Calculated properties

Q: What does r2SCAN+rVV10, without spin-orbit coupling, over all directions give for AlGaAgNaO4 [P21]?
A: The electron effective mass is 0.39 m_e.

Task: estimate the HSE06 with spin-orbit coupling where it matters, over all directions result for the silver magnesium telluride Ag2MgTe2 [P42/nmc].
Answer: electron effective mass 0.13 m_e

Task: estimate the HSE06 with spin-orbit coupling where it matters, over all directions result for CuAu-ordered Ga0.5Al0.5As [P-4m2].
Answer: electron effective mass 0.17 m_e

Task: estimate the r2SCAN+rVV10, without spin-orbit coupling, over all directions result for RhSiSe [P21/c].
Answer: electron effective mass 0.46 m_e

Task: estimate the HSE06 with spin-orbit coupling where it matters, over all directions result for ordered MgSe0.75S0.25 [P63/mmc].
Answer: electron effective mass 0.34 m_e

Task: estimate the HSE06 with spin-orbit coupling where it matters, over all directions result for In2Se3 [Cm] (carriers: both).
Answer: electron effective mass 0.49 m_e
In experiments on In2Se3 (phase not stated), the electron mass is 0.24 m_e.

Q: What does HSE06 with spin-orbit coupling where it matters, over all directions give for the magnesium selenide MgSe [P63/mmc]?
A: The electron effective mass is 0.42 m_e.

Q: What does HSE06 with spin-orbit coupling where it matters, over all directions give for Ba3AlSb3 [Cmce]?
A: The electron effective mass is 0.58 m_e.

Q: What does HSE06 with spin-orbit coupling where it matters, over all directions give for GaAlGeSiAs2 [P3m1]?
A: The electron effective mass is 0.35 m_e.

Q: What does r2SCAN+rVV10, without spin-orbit coupling, over all directions give for the lead bismuth selenide Pb12Bi2Se15 [I4/m]?
A: The electron effective mass is 0.27 m_e.